Computed values

a free-standing (001) slab of polar orthorhombic (Pca21) Hf₀.₅Zr₀.₅O₂ with 6 cation layers (polar axis c, Hf and Zr in alternate planes, with 2 × (O replaced by NH) on each face per 26 Å² cell, faces named by its polarization as cut) was studied in r2SCAN+rVV10 (remark: not checked against measurements; the film left that phase as it relaxed, and what it became depends on the search; sensitive to the arrangement of H; the k-mesh can miss a band edge), where its IE (positive polar face) equals 5.46 eV, its ionization potential of the negatively polarized surface equals 5.46 eV, its electron affinity χ of the positively poled surface equals 1.84 eV, its Eea (negatively polarised face) equals 1.84 eV and its calculated Eg (counting any surface states) equals 3.62 eV.
a free-standing (10-10) film of 4 cation layers cut from wurtzite (P63mc) AlN (bare) was studied in one-shot HSE06 on r2SCAN+rVV10 orbitals and geometries (remark: not checked against measurements; the k-mesh can miss a band edge), where its energy from the valence band maximum to the vacuum level (average of both surfaces) equals 6.46 eV, its electron affinity E_vac − EC (avg. of both sides) equals 2.58 eV and its calculated Eg (counting any surface states) equals 3.89 eV.